Computed values

1. amorphous In-Ga oxide (In:Ga = 1:2), O atom (bonded to 1 In and 2 Ga; 2.32 Å from the defect) at interstitial H (charge -1; as H on metal; nearest metals Ga at 1.6 Å, In at 2.1 Å, Ga at 2.8 Å, Ga at 2.8 Å and Ga at 2.8 Å): DFT-r2SCAN (remark: not checked against measurements; a learned potential made the glass; usually not the lowest form at this charge; without the cell's charged background, about 0.2 eV higher per unit of positive charge; with the core hole its sign may differ) initial-state O 1s binding energy relative to the average for oxygen in the defect-free film -0.41 eV, O 1s binding energy shift in the initial-state approximation, relative to the same atom without the defect -0.19 eV
2. amorphous-phase InGaZnO4, O atom (bonded to 3 In and 1 Zn; 3.48 Å from the defect) at an O vacancy with one H 3.5 Å away (charge -1; as H on metal; the missing O was bonded to 3 In and 1 Ga; the metals nearest to the vacant site are In at 1.6 Å, In at 1.8 Å, In at 2.2 Å, Zn at 3.5 Å and Ga at 3.6 Å): DFT-r2SCAN (remark: not checked against measurements; a learned potential made the glass; metals trap two of the electrons, and in HSE06 such forms are almost never as stable as charge +1; without the cell's charged background, about 0.2 eV higher per unit of positive charge; with the core hole its sign may differ) initial-state O 1s binding energy relative to the average for oxygen in the defect-free film 0.17 eV, O 1s binding energy shift in the initial-state approximation, relative to the same atom without the defect -0.11 eV
3. amorphous indium-zinc oxide (1:5 In:Zn), O atom (bonded to 1 In and 3 Zn; 3.43 Å from the defect) at interstitial H (charge +1; as a hydroxyl; nearest metals Zn at 2.3 Å, Zn at 2.4 Å, Zn at 2.8 Å, Zn at 2.8 Å and Zn at 2.8 Å): DFT-r2SCAN (remark: not checked against measurements; a learned potential made the glass; without the cell's charged background, about 0.2 eV higher per unit of positive charge; with the core hole its sign may differ) initial-state O 1s binding energy relative to the average for oxygen in the defect-free film 0.12 eV, O 1s binding energy shift in the initial-state approximation, relative to the same atom without the defect 0.03 eV
4. a-In–Ga–Zn–O with cation ratio In:Ga:Zn = 2:3:1, O atom (bonded to 2 In and 1 Ga; 3.88 Å from the defect) at interstitial H (charge +1; as a hydroxyl; nearest metals Ga at 2.4 Å, In at 2.5 Å, Ga at 2.5 Å, Ga at 2.8 Å and Ga at 3.0 Å): DFT-r2SCAN (remark: not checked against measurements; a learned potential made the glass; includes a lasting rearrangement of the glass; without the cell's charged background, about 0.2 eV higher per unit of positive charge; with the core hole its sign may differ) initial-state O 1s binding energy relative to the average for oxygen in the defect-free film 0.12 eV, O 1s binding energy shift in the initial-state approximation, relative to the same atom without the defect 0.31 eV
5. amorphous indium-gallium oxide (3:1 In:Ga), O atom (bonded to 3 In and 1 Ga; to 4 In without the defect; 3.07 Å from the defect) at interstitial H (charge -1; as a hydroxyl; nearest metals In at 2.5 Å, In at 2.5 Å, In at 2.6 Å, In at 2.8 Å and In at 3.2 Å): DFT-r2SCAN (remark: not checked against measurements; a learned potential made the glass; metals trap two of the electrons, and in HSE06 such forms are almost never as stable as charge +1; includes a lasting rearrangement of the glass; without the cell's charged background, about 0.2 eV higher per unit of positive charge; with the core hole its sign may differ) initial-state O 1s binding energy relative to the average for oxygen in the defect-free film 0.03 eV, O 1s binding energy shift in the initial-state approximation, relative to the same atom without the defect -0.33 eV
6. amorphous In-Ga-Zn oxide (In:Ga:Zn = 4:1:1), O atom (neighbours Ga at 1.88 Å (which has 4 O), Ga at 1.98 Å (4 O), Zn at 2.10 Å (4 O), In at 2.18 Å (5 O); 2.41 Å from the defect) at an O vacancy holding one H (charge +1; as H on metal; the missing O was bonded to 2 In, 1 Ga and 1 Zn; nearest metals Ga at 1.6 Å, Zn at 2.1 Å, In at 2.4 Å, In at 2.5 Å and Ga at 3.2 Å): DFT-r2SCAN (remark: not checked against measurements; a learned potential made the glass; without the cell's charged background, about 0.2 eV higher per unit of positive charge; with the core hole its sign may differ) initial-state O 1s binding energy relative to the average for oxygen in the defect-free film 1.00 eV, O 1s binding energy shift in the initial-state approximation, relative to the same atom without the defect 0.48 eV
7. a-In–Ga–Zn–O with cation ratio In:Ga:Zn = 5:1:6, O atom (bonded to 3 In and 1 Zn; 2.82 Å from the defect) at an O vacancy holding two H (charge 0; as two H on metals; the missing O was bonded to 4 Zn; nearest metals Zn at 1.9 Å, Zn at 1.9 Å, Zn at 1.9 Å, Zn at 2.2 Å and Ga at 3.5 Å): DFT-r2SCAN (remark: not checked against measurements; a learned potential made the glass; with the core hole its sign may differ) initial-state O 1s binding energy relative to the average for oxygen in the defect-free film -0.10 eV, O 1s binding energy shift in the initial-state approximation, relative to the same atom without the defect -0.29 eV
8. amorphous-phase In2O3, O atom (bonded to 3 In; 2.52 Å from the defect) at an O vacancy with one H 2.1 Å away (charge -1; as H on metal; the missing O was bonded to 3 In; the metals nearest to the vacant site are In at 1.6 Å, In at 1.8 Å, In at 2.1 Å, In at 3.6 Å and In at 3.8 Å): DFT-r2SCAN (remark: not checked against measurements; a learned potential made the glass; it may ionize in a larger cell; metals trap two of the electrons, and in HSE06 such forms are almost never as stable as charge +1; without the cell's charged background, about 0.2 eV higher per unit of positive charge; with the core hole its sign may differ) initial-state O 1s binding energy relative to the average for oxygen in the defect-free film 0.11 eV, O 1s binding energy shift in the initial-state approximation, relative to the same atom without the defect -0.02 eV